[LDA (VWN)] ordered TiTe0.25S0.75 (space group P-6m2), tungsten-for-titanium substitution (3-fold site), 25% W-doped: D(E) averaged from about 0.4 eV below to about 0.4 eV above E_F = 0.804 states/eV per atom
[GGA-PBE] Nb3Co5Ni3 (space group Cm): D(E) averaged from about 0.4 eV below to about 0.4 eV above E_F = 1.157 states/eV per atom, DOS spin polarization near E_F = -31.25 %, maximum spin magnetic moment on a single atom = 0.715 Bohr magnetons, energy relative to the composition-weighted average of Nb3Co8 and Nb3Ni8 in their C2/m forms = 25.19 meV per atom